First-principles data

- Ir2Pt (010) surface (Cmcm), t_film = 11.6 Å: HSE06 hybrid DFT near-Fermi-level density of states (DOS, window half-width ≈ 0.2 eV) 0.755 states/eV per atom